Within rVV10, HfPtTe4 in P2/m is found to have a volume of 29.7 Å3/atom.